barium lead oxide (Ba4PbO5) (I4/m, no. 87); MACE-MPA-0 (machine-learned potential); lowest zone-center optical phonon frequency (negative if imaginary): -223.1 cm^-1
Hf3NbC2N2 (R-3m, no. 166); PET-OMat-S (machine-learned potential); lowest zone-center optical phonon frequency (negative if imaginary): 88.61 cm^-1
hafnium vanadium tungsten oxide (HfV2WO10) (P4, no. 75); PET-MAD-S 1.6 (machine-learned potential); lowest zone-center optical phonon frequency (negative if imaginary): 65.83 cm^-1
CaYSe2 (P63/mmc); SevenNet-l3i5 (machine-learned potential); lowest zone-center optical phonon frequency (negative if imaginary): 46.12 cm^-1